Calculated properties

1. CaLaCd2, (110)-oriented slab, about 11 Å thick, with Sc for the outermost Ca: DFT-PBEsol calculated E_gap 0.0 eV
2. tetragonal MoSiAs [P4/nmm], Ge_Si, 1 in 8: DFT-PBE substitution energy E_sub 0.6 eV
3. orthorhombic molybdenum digermanide, (001) face, 4.3 Å film: DFT-PBEsol mean nearest-neighbor separation 2.522 Å, slab thickness between the outermost nuclei 2.489 Å, min. internuclear distance 2.520 Å
4. monoclinic SnPtSe4 [C2/m]: PBE+D3(BJ) average volume per atom 23 Å³/atom